First-principles data

- zincblende silicon carbide, Cu_Si, 3C polytype, charge -1, spin 1, about C3v symmetry, nucleus: Cu with 4 C at 1.99 to 2.02 Å, part of the defect and with the most spin: HSE06 hybrid DFT (remark: transition-metal guests' couplings missed their lab check; the orbital term is left out, and may be large) axial ⁶³Cu hyperfine coupling b (A∥ = a + 2b) -51.0 MHz